Calculated properties

## orthorhombic CdZn2STe2 in No. 21, neutral Cu at an interstitial site, 24-atom cell, chemical potentials of the pure elements
PBEsol results
formation energy: 0.98 eV

## ThS2 in Fm-3m
r2SCAN+rVV10 results
calculated band gap: 2.87 eV

## SrPt4Ga2 in P42/mnm, (001) surface, 10.0 Å film
r2SCAN results
work function: 4.18 eV

## monoclinic ordered Hg0.4Zn0.6Se in No. 8, Ga substituting for Zn (site 1 of 3), 1-in-9 replacement
r2SCAN results
lattice constant a: 7.183 Å
lattice constant b: 4.147 Å
lattice constant c: 17.36 Å
change in volume per atom: 1.202 %